First-principles data

formula; space group; method; mean interband ε2 from 800 to 2500 nm
ScRuRhSi2; I-4m2; r²SCAN; 20
Sc4Pd2CuAu; R-3m, no. 166; r²SCAN; 13
Sc5Al2As; I4/mcm, no. 140; r²SCAN; 34
IrPtGa4; I41/amd, no. 141; r²SCAN; 34
Y4PdSe2S; P2/m; r²SCAN; 22
CaHfSb2; R3m, no. 160; r2SCAN+rVV10; 15
SmNiSi2; Cmcm, no. 63; r²SCAN; 19
Y3Cu4B4C3; I4/mmm, no. 139; r²SCAN; 18
MnRuP; P-62m, no. 189; r²SCAN; 22
Ca2Zn4AlSi3; P-4m2, no. 115; r²SCAN; 14
LaAgBi2; P4/nmm, no. 129; r2SCAN+rVV10; 13
Ag5Au5Sn2; C2/m, no. 12; r²SCAN; 51
CaMnCoP2; I-4m2; r²SCAN; 22
ordered VW0.5Mo2.5; I4/mmm, no. 139; r²SCAN; 33
Pd2Pt9Zn; P4/mmm, no. 123; r²SCAN; 74
MoRh2; Pnma, no. 62; r²SCAN; 66
Ti4SiC2; Cmcm, no. 63; r²SCAN; 28
BaAuAs2; Cmcm, no. 63; r2SCAN+rVV10; 14
FeAu4; I4/mmm; r²SCAN; 27
Mg5Si3; P4/ncc; r²SCAN; 23
Ti5BBi3; P63/mcm, no. 193; r²SCAN; 37
SmRhSn; P-62m; r²SCAN; 19
CoPtSe4; C2/m, no. 12; r2SCAN+rVV10; 21
SrCrNiAs2; I-4m2; r²SCAN; 12